First-principles data

BiTeCl [P6_3mc, no. 186]; r²SCAN+rVV10; theoretical Kane energy at the minimum direct band gap: 0.81 eV; theoretical absorption onset relative to the band gap: 0.40 eV
Sr2Cu2CoO2Se2 [I4/mmm], gap: HSE06, wavelength: 193, thickness: 500; r²SCAN+rVV10; theoretical Kane energy at the minimum direct band gap: 1.18 eV
Fe8Co3ZnO16 [P-4m2, no. 115]; r²SCAN+U; theoretical Kane energy at the minimum direct band gap: 0.12 eV; theoretical absorption onset relative to the band gap: 1.27 eV; birefringence at 589 nm: 0.001; refractive index at 589 nm: 2.53
IrAgK2Cl6 [P-3m1, no. 164]; r²SCAN+rVV10; theoretical Kane energy at the minimum direct band gap: 0.00 eV
alpha-BiB3O6; DFT (r2SCAN); theoretical Kane energy at the minimum direct band gap: 1.32 eV
BeLi2SiS4 [I-4, no. 82]; r²SCAN+rVV10; theoretical Kane energy at the minimum direct band gap: 0.00 eV
Ta2MnBa3O9 [P-3m1, no. 164]; DFT (r2SCAN); theoretical Kane energy at the minimum direct band gap: 0.00 eV
MnCuO2 [C2/m, no. 12], gap: HSE06, wavelength: 589, thickness: 100; r²SCAN+U; theoretical Kane energy at the minimum direct band gap: 0.25 eV